Calculated properties

LaReRh2Si2 (space group Cmmm)
functional: DFT (r2SCAN)
remark: the magnetic order is undecided
largest atomic moment: 0.11 μB
magnetisation: 0.02 T
size of the spin polarisation at Fermi level: 20 %
lead of parallel spins over the best other order: 2 meV per magnetic atom

CaNi12 (space group I4/mmm)
functional: DFT (r2SCAN)
largest atomic moment: 0.82 μB
magnetisation: 0.60 T
size of the spin polarisation at Fermi level: 74 %
lead of parallel spins over the best other order: 57 meV per magnetic atom

PbCuFeS3 (space group Cc)
functional: DFT (r2SCAN)
largest atomic moment: 3.37 μB
magnetisation: 0.00 T
lead of parallel spins over the best other order: -282 meV per magnetic atom

Cu3Fe4ScO12 (space group Im-3)
functional: r2SCAN+U
largest atomic moment: 3.89 μB
magnetisation: 0.00 T
lead of parallel spins over the best other order: -199.6 meV per magnetic atom

CaGdAgS3 (space group C2/m)
functional: r2SCAN+rVV10
largest atomic moment: 6.95 μB
magnetisation: 0.00 T
lead of parallel spins over the best other order: -1 meV per magnetic atom

Ba2CaBiO6 (space group R-3)
functional: DFT (PBE)
largest atomic moment: 0.16 μB
magnetisation: 0.07 T
size of the spin polarisation at Fermi level: 92 %
lead of parallel spins over the best other order: 5 meV per magnetic atom

Na2VF4 (space group Cmmm)
functional: DFT (r2SCAN)
largest atomic moment: 2.23 μB
magnetisation: 0.00 T
lead of parallel spins over the best other order: -7 meV per magnetic atom

V(P2)(SO4) (space group P4/n)
functional: r2SCAN+U
largest atomic moment: 2.08 μB
magnetisation: 0.00 T
lead of parallel spins over the best other order: -22.5 meV per magnetic atom

Mn3FeGeAs (space group Pmm2)
functional: DFT (r2SCAN)
largest atomic moment: 3.83 μB
magnetisation: 0.74 T
size of the spin polarisation at Fermi level: 18 %
lead of parallel spins over the best other order: -89 meV per magnetic atom

Co2Sc3F15 (space group Pm)
functional: r2SCAN+U
largest atomic moment: 3.14 μB
magnetisation: 0.00 T
lead of parallel spins over the best other order: -91 meV per magnetic atom

Ba2MnIF5 (space group C2/m)
functional: hybrid DFT (HSE06)
largest atomic moment: 4.24 μB
magnetisation: 0.00 T
lead of parallel spins over the best other order: -5 meV per magnetic atom

V4O7(OH) (space group Pm)
functional: DFT (r2SCAN)
largest atomic moment: 1.12 μB
magnetisation: 0.48 T
lead of parallel spins over the best other order: 66 meV per magnetic atom

RbV2HTe2 (space group P4/mmm)
functional: DFT (r2SCAN)
largest atomic moment: 1.86 μB
magnetisation: 0.00 T
lead of parallel spins over the best other order: -306 meV per magnetic atom

CsMn4P3 (space group P4/mmm)
functional: DFT (r2SCAN)
largest atomic moment: 3.77 μB
magnetisation: 0.00 T
lead of parallel spins over the best other order: -325 meV per magnetic atom

Gd3CuO6 (space group P-1)
functional: DFT (r2SCAN)
remark: the magnetic order is undecided
largest atomic moment: 6.85 μB
magnetisation: 0.00 T
lead of parallel spins over the best other order: -3 meV per magnetic atom

ScMn2Ga (space group Pmmn)
functional: DFT (r2SCAN)
largest atomic moment: 3.58 μB
magnetisation: 0.00 T
size of the spin polarisation at Fermi level: 0.0 %
lead of parallel spins over the best other order: -90 meV per magnetic atom

FeInF6 (space group R-3)
functional: r2SCAN+U
largest atomic moment: 4.11 μB
magnetisation: 0.00 T
lead of parallel spins over the best other order: -4 meV per magnetic atom

Ce2Ti3O9 (space group P4/mmm)
functional: r2SCAN+U
remark: the magnetic order is undecided
largest atomic moment: 0.95 μB
magnetisation: 0.13 T
lead of parallel spins over the best other order: 0.0 meV per magnetic atom

Mn3Fe2Si3 (space group P63/mcm)
functional: DFT (PBE)
largest atomic moment: 2.07 μB
magnetisation: 0.00 T
size of the spin polarisation at Fermi level: 0.0 %
lead of parallel spins over the best other order: -8 meV per magnetic atom

AgNiF4 (space group P21/c)
functional: DFT (r2SCAN)
remark: the magnetic order is undecided
largest atomic moment: 1.48 μB
magnetisation: 0.16 T
size of the spin polarisation at Fermi level: 97 %
lead of parallel spins over the best other order: 3 meV per magnetic atom

Cs4VSiP4 (space group P42/m)
functional: DFT (r2SCAN)
remark: the magnetic order is undecided
largest atomic moment: 1.15 μB
magnetisation: 0.03 T
lead of parallel spins over the best other order: 0.0 meV per magnetic atom

AgCdUCl6 (space group P-1)
functional: r2SCAN+rVV10
largest atomic moment: 2.70 μB
magnetisation: 0.17 T
lead of parallel spins over the best other order: 1 meV per magnetic atom

SnVF8 (space group C2/m)
functional: r2SCAN+rVV10
largest atomic moment: 0.76 μB
magnetisation: 0.00 T
lead of parallel spins over the best other order: -13 meV per magnetic atom

LiY2AlSi2 (space group P-62m)
functional: DFT (r2SCAN)
largest atomic moment: 0.10 μB
magnetisation: 0.07 T
size of the spin polarisation at Fermi level: 15 %
lead of parallel spins over the best other order: 12 meV per magnetic atom